Calculated properties

## MgMnCu4Zn2 (space group P4/mmm, no. 123), +3% biaxial strain in the (100) plane
DFT-PBEsol results
calculated Eg: 0.00 eV

## Ag2CuSbSe4 (space group Pmm2)
DFT-HSE06 results
calculated Eg: 0.00 eV

## Cu2ZrO3 (space group P21/m)
rVV10 results
remark: without LO-TO splitting
highest phonon wavenumber at q = 0 (without LO–TO splitting): 688 cm⁻¹

## YAsO4 (space group P21/c)
DFT-PBEsol results
softest optical mode frequency at q = 0 (negative if unstable): -61.84 cm⁻¹
average ε∞: 4.923
n_avg (long-wavelength limit, mean over directions): 2.219

## ordered Sn1.5Si2.5C3 (space group R3m, no. 160)
PET-MAD-S 1.6 (machine-learned potential) results
elastic modulus C11: 159.1 GPa
elastic modulus C12: 91.45 GPa
elastic modulus C13: 27.43 GPa
elastic modulus C33: 125.4 GPa
elastic modulus C44: -120.2 GPa

## Y6Rh2Al5GaGe4 (space group Amm2)
SevenNet-l3i5 (machine-learned potential) results
softest optical mode frequency at q = 0 (negative if unstable): 90.41 cm⁻¹

## tungsten trisulfide (space group Pbcn, no. 60), at 1 GPa
rev-vdW-DF2 results
average volume per atom: 23.2 Å³ per atom

## Pt3Fe4 (space group R3, no. 146)
DFT-PBEsol results
density of electronic states g(E) within roughly 0.2 eV on either side of the Fermi level: 0.811 states/eV per atom
spin polarisation of the electronic states near the Fermi level: -35.35 %
Hill shear modulus: 74.74 GPa
Hill Young's modulus EH: 201.4 GPa
elastic modulus C11: 358.6 GPa
elastic modulus C12: 191.8 GPa